First-principles data

At the HSE03 level, PbSnGe$_2$Se$_4$ (Pm, monoclinic) (+0.75% biaxial strain in the (001) plane) shows a calculated bandgap energy of 0.90 eV.